First-principles data

r2SCAN+rVV10 gives RbKSnSeS2 (P-1, triclinic) an elastic constant C44 of 12.9 GPa, an elastic constant C55 of 3.6 GPa, an elastic constant C66 of 5.2 GPa, an elastic constant C14 of 2.2 GPa, an elastic constant C15 of -2.1 GPa and an elastic constant C16 of -1.8 GPa.

DFT (r2SCAN) predicts that Ca2LaNi4Al2 (C2/m, monoclinic) has an elastic constant C44 of 41.1 GPa, an elastic constant C55 of 20.5 GPa, an elastic constant C66 of 23.9 GPa, an elastic constant C15 of -4.1 GPa, an elastic constant C25 of -7.5 GPa and an elastic constant C35 of 5.1 GPa.

r2SCAN+rVV10 gives C8H6Br4 (P-1) an elastic constant C11 of 15.3 GPa, an elastic constant C12 of 7.0 GPa, an elastic constant C13 of 6.9 GPa, an elastic constant C22 of 19.3 GPa, an elastic constant C23 of 9.3 GPa and an elastic constant C33 of 23.6 GPa.

DFT (r2SCAN) gives Nb2V3Ge (P63/mmc) an elastic constant C11 of 264 GPa, an elastic constant C12 of 159 GPa, an elastic constant C13 of 132 GPa, an elastic constant C33 of 357 GPa and an elastic constant C44 of 76.7 GPa.

r2SCAN+rVV10 gives BaSc2Sb2 (I4/mmm) an elastic constant C11 of 76.0 GPa, an elastic constant C12 of 29.7 GPa, an elastic constant C13 of 25.7 GPa, an elastic constant C33 of 56.9 GPa, an elastic constant C44 of 21.3 GPa and an elastic constant C66 of 18.9 GPa.

r2SCAN+rVV10 gives C9H12N2O3 (P-1, triclinic) an elastic constant C24 of 5.3 GPa, an elastic constant C25 of -2.6 GPa, an elastic constant C26 of -0.9 GPa, an elastic constant C34 of 0.9 GPa, an elastic constant C35 of -2.8 GPa and an elastic constant C36 of 0.2 GPa.

DFT (r2SCAN) predicts that La2Co2GeSi (P4mm, tetragonal) has an elastic constant C11 of 137 GPa, an elastic constant C12 of 20.8 GPa, an elastic constant C13 of 41.9 GPa, an elastic constant C33 of 59.1 GPa, an elastic constant C44 of 22.9 GPa and an elastic constant C66 of 74.4 GPa.

DFT (r2SCAN) predicts that SrZnGa2Al (I-4m2, tetragonal) has an elastic constant C11 of 125 GPa, an elastic constant C12 of 22.1 GPa, an elastic constant C13 of 34.2 GPa, an elastic constant C33 of 130 GPa, an elastic constant C44 of 58.6 GPa and an elastic constant C66 of 40.5 GPa.